First-principles data

1. CN adsorbed on Si-terminated CoSi2(111): rev-vdW-DF2 shortest adsorbate-to-substrate C–Si bond distance 1.88 Å, shortest adsorbate-to-substrate C–Co bond distance 2.04 Å, shortest adsorbate-to-substrate N–Si bond distance 1.88 Å, shortest adsorbate-to-substrate N–Co bond distance 2.16 Å, length of the C–N bond in the adsorbed state 1.23 Å
2. CH3C(CH2)N/MoSi2(10-11) (hexagonal phase, Si termination): rev-vdW-DF2 shortest adsorbate-to-substrate C–Si bond distance 1.99 Å, shortest adsorbate-to-substrate N–Si bond distance 1.83 Å, shortest adsorbate-to-substrate N–Mo bond distance 2.16 Å, longest C–H bond in the adsorbed species 1.11 Å, length of the C–C bond in the adsorbed state 1.50 Å, length of the C–N bond in the adsorbed state 1.30 Å